formula, space group, system, theory, remark, highest optical phonon frequency at Γ [cm-1]
PdTe5, P2/m, shear strain of +1.8% between the [100] and [010] directions, PET-OMAD-S (machine-learned potential), without LO-TO splitting, 165
Co5Al4Ge, P4/mmm, -, MACE-MPA-0 (machine-learned potential), without LO-TO splitting, 375
K2PtSb2, Cmcm, -, DFT-r2SCAN, without LO-TO splitting, 211
Sb2TlO4F, C2/m, -, DFT-r2SCAN, without LO-TO splitting, 518
Mg3ZnSe3Te, Pm, same cell size and shape as Cd3ZnSe3Te, DFT-r2SCAN, without LO-TO splitting, 277
1T-TaSe2, -, "under uniaxial strain of +2% in the [1-100] direction, other dimensions fixed", r²SCAN+D3(BJ), without LO-TO splitting, 264
SrCa4O5, C2/m, -0.8% isotropic strain within the (001) plane, DFT-r2SCAN, without LO-TO splitting, 480
ScNbO4, Cmc21, +0.8% biaxial strain in the (001) plane, PET-MAD-S 1.6 (machine-learned potential), without LO-TO splitting, 917